- MnFe₄Co₃ [R-3m]: r²SCAN+rVV10 average DOS within approximately ±0.4 eV of the Fermi level 0.455 states/eV per atom, electron spin polarization in an energy window around E_F -24.75 %, largest atomic spin magnetic moment 3.181 Bohr magnetons
- Au₄CuSn₃ [P-6m2], Cd_Cu, substituted fraction x = 1/4: optPBE-vdW average DOS within approximately ±0.4 eV of the Fermi level 0.391 states/eV per atom
- Pd₈GaGe₂ [Immm]: HSE06 average DOS within approximately ±0.4 eV of the Fermi level 0.252 states/eV per atom
- LuIrAl [P-62m]: WC average DOS within approximately ±0.4 eV of the Fermi level 0.604 states/eV per atom
- Hf₃S₃Se₂Te [P3m1], S_Te×, calculated in a cell of 36 atoms: LDA average DOS within approximately ±0.4 eV of the Fermi level 0.156 states/eV per atom
- Ca₃Pt₂Ga₉ [C2/m], Ca_Pt×, calculated in a cell of 28 atoms: LDA average DOS within approximately ±0.4 eV of the Fermi level 0.293 states/eV per atom
- Mg₃AuN [Pm-3m], O_N, substituted fraction x = 1/8: PBEsol average DOS within approximately ±0.4 eV of the Fermi level 0.306 states/eV per atom
- zirconium triselenide (ZrSe₃) [P2₁/m], Bi_Se (site 3 of 3), doped with 16.7% bismuth: rVV10 average DOS within approximately ±0.4 eV of the Fermi level 0.396 states/eV per atom
- SrPdAu₄ [P-6m2], Ba_Sr, substituted fraction x = 1/6: HSE06 average DOS within approximately ±0.4 eV of the Fermi level 0.214 states/eV per atom
- MnPd₅As [P4/mmm], Pb_As, substituted fraction x = 1/4: HSE06 average DOS within approximately ±0.4 eV of the Fermi level 0.252 states/eV per atom, electron spin polarization in an energy window around E_F 14.11 %, total magnetization of the cell 18.59 Bohr magnetons, largest atomic spin magnetic moment 4.528 Bohr magnetons
- CrNi3Te4 [P-43m]: BLYP average DOS within approximately ±0.4 eV of the Fermi level 0.767 states/eV per atom, electron spin polarization in an energy window around E_F -11.79 %, largest atomic spin magnetic moment 1.298 Bohr magnetons
- Ti₂Ge [P4/nmm], Tiᵢ×, calculated in a cell of 24 atoms: LDA average DOS within approximately ±0.4 eV of the Fermi level 0.924 states/eV per atom
- 1T-NbSe2 [P-3m1]: HSE06 average DOS within approximately ±0.4 eV of the Fermi level 0.458 states/eV per atom
- Ba2As [Fm-3m], neutral Ba-on-As antisite, 24-atom cell: HSE06 average DOS within approximately ±0.4 eV of the Fermi level 0.531 states/eV per atom
- YNi₂In [P6₃/mmc]: N12 average DOS within approximately ±0.4 eV of the Fermi level 0.675 states/eV per atom
- TaSn₃S₄Se₄ [P2/m], V_Se× (next to 3 Sn), calculated in a cell of 24 atoms: r2SCAN average DOS within approximately ±0.4 eV of the Fermi level 0.251 states/eV per atom